First-principles data

According to SG4, Ag6SiGeTe8 (Pm) (remark: doubtful: it includes the strain energy of another functional's geometry) has an energy relative to the composition-weighted average of Ag3SiTe4 and Ag3GeTe4 in their Pmn21 forms of 0.197 meV atom⁻¹.